DFT results

a-GeAsS (atomic ratio Ge:As:S = 19:20:61) | r2SCAN+D3 (remark: a learned potential made the glass) | formation energy: -0.188 eV/atom
a-Zn16.8Ga10.3W7.6Si3.4O61.9 | r2SCAN+rVV10 (remark: a learned potential made the glass) | density: 5.525 g/cm³ | Young's modulus: 73.6 GPa | mean coordination of the cations: 4.46 | mean bond length: 1.890 Å | formation energy: -2.04 eV/atom
a-SiCNO (atomic ratio Si:C:N:O = 62:14:18:6, 2.230 g/cm3) | DFT-r2SCAN (remark: a learned potential made the glass) | static dielectric constant: 13.9
amorphous Si50Y40Zr10 oxide | DFT-r2SCAN (remark: a learned potential made the glass) | static dielectric constant: 10.5
amorphous Ti56Ca32Fe12 | DFT-r2SCAN (remark: a learned potential made the glass) | density: 3.152 g/cm³ | mean coordination: 12.0 | mean bond length: 3.171 Å | formation energy: 0.221 eV/atom
a-Sn10.2Ga9.5In9.5Ge7.3O63.5 | r2SCAN with HSE06's shift (remark: a learned potential made the glass) | refractive index at 633 nm: 1.992
a-Ta15.4Ti15.4O69.2 | r2SCAN with HSE06's shift (remark: a learned potential made the glass) | calculated Tauc gap: 4.16 eV | refractive index at 633 nm: 2.276
a-Si26.1B5.2Al3.5O65.2 | r2SCAN with HSE06's shift (remark: a learned potential made the glass) | calculated Tauc gap: 7.57 eV | refractive index at 633 nm: 1.462
CuY amorphous alloy (atomic ratio Cu:Y = 73:27) | DFT-r2SCAN (remark: a learned potential made the glass) | density: 7.031 g/cm³ | mean coordination: 11.5 | mean bond length: 2.816 Å | formation energy: -0.155 eV/atom
amorphous Ge8S50Te42 | r2SCAN with HSE06's shift (remark: a learned potential made the glass; this method failed a lab check: Tauc gap, between like materials) | calculated Tauc gap: 0.797 eV
a-AsSeS (atomic ratio As:Se:S = 5:75:20) | r2SCAN with HSE06's shift (remark: a learned potential made the glass) | refractive index at 1550 nm: 2.576
a-Bi29.8Pb12.8O57.4 | r2SCAN with HSE06's shift (remark: a learned potential made the glass) | calculated Tauc gap: 2.87 eV | refractive index at 633 nm: 2.301
a-Bi28.7Pb8.6Te3.7O59 | r2SCAN+rVV10 (remark: a learned potential made the glass) | density: 7.985 g/cm³ | Young's modulus: 33.4 GPa | mean coordination of the cations: 4.67 | mean bond length: 2.260 Å | formation energy: -1.24 eV/atom
amorphous Si67Ca19Ba14 oxynitride with 58% N | r2SCAN+rVV10 (remark: a learned potential made the glass) | density: 3.395 g/cm³ | Young's modulus: 109 GPa | mean coordination of the cations: 4.84 | mean bond length: 2.127 Å | formation energy: -2.01 eV/atom
a-SiBN:H (14 at.% Si, 18 at.% B, 18 at.% N and 50 at.% H, 1.969 g/cm3) | DFT-r2SCAN (remark: a learned potential made the glass) | static dielectric constant: 7.02
a-Zn35.7Ge9.5O54.8 | r2SCAN with HSE06's shift (remark: a learned potential made the glass) | refractive index at 633 nm: 1.951